Compound & Symmetry & System & Theory & Frequency at 50% cumulative lattice thermal conductivity [cm-1] & Frequency at 90% cumulative lattice thermal conductivity [cm-1] \\
\hline
BaGeOF$_{4}$ & Pbcm & 300 K & r2SCAN & 52 & 302 \\
CuMgO2 & I41/amd & at 600 K & r2SCAN & 93 & 291 \\
Ba$_{2}$BiMnS$_{5}$ & Cmc2$_{1}$ & 300 K & r2SCAN+rVV10 & 33 & 95 \\
ZnIn$_{2}$SnP$_{4}$ & I-42m & 600 K & r2SCAN & 50 & 99 \\
Fe$_{6}$O$_{7}$F$_{5}$ & C2 & 600 K & r2SCAN+U & 80 & 242 \\
AuIn$_{3}$O$_{6}$ & P-1 & 600 K & r2SCAN & 59 & 196 \\
EuAl$_{2}$S$_{4}$ & Cccm & 300 K & r2SCAN & 91 & 265 \\
SrRuIrO$_{6}$ & P312 & 300 K & r2SCAN & 62 & 158 \\
CoInGaO$_{4}$ & Imma & 300 K & r2SCAN+U & 64 & 149 \\
Pb2PdCl6 & P21/c & at 300 K & r2SCAN+rVV10 & 24 & 80 \\
MnV2TeO7 & P-1 & at 600 K & r2SCAN+U & 48 & 162 \\
HfCl$_{4}$ & P2/c & 300 K & r2SCAN+rVV10 & 26 & 104 \\
Cu$_{2}$InAlSeS$_{3}$ & P1 & 300 K & r2SCAN & 33 & 57 \\
ZrF$_{4}$ & P2$_{1}$/c & 300 K & r2SCAN & 67 & 189 \\
rhombohedral NdOF & - & 300 K & r2SCAN & 69 & 171 \\
TaB & Cmcm & 600 K & r2SCAN & 152 & 198 \\